Computed values

Task: estimate the MACE-MPA-0 (machine-learned potential) result for Ir$_2$Sn$_2$Zn (P$\bar{3}$m1, trigonal) (lattice parameters set to MgIr$_2$Sn$_2$ values).
Answer: lowest q = 0 optical phonon frequency ν$_{opt}$ (minus sign if imaginary) 68.05 1/cm

Task: estimate the vdW-DF2 result for InSbGeSe4 (R3m).
Answer: harmonic mean of the directional hole effective masses 0.618 mₑ